Computed values

| compound | space group | case | method | remark | surface energy γ [J/m^2] |
|---|---|---|---|---|---|
| (001)-oriented monoclinic FePTe surface | #14 | 5.5 Å film | MACE-MPA-0 (machine-learned potential) | - | 0.5 |
| (11$\bar{2}$0)-oriented hexagonal V$_{4}$InGaC$_{2}$ surface | #187 | 4.4 Å film | HSE06 | doubtful: it includes the strain energy of another functional's geometry | 2.2 |
| (110)-oriented orthorhombic PtAl$_{3}$ surface | #62 | 7.6 Å film | HSE12s | doubtful: it includes the strain energy of another functional's geometry | 1.3 |
| CaPtAs | Pmc21 | (110) surface, 3.9 Å film | vdW-DF2 | doubtful: it includes the strain energy of another functional's geometry | 0.8 |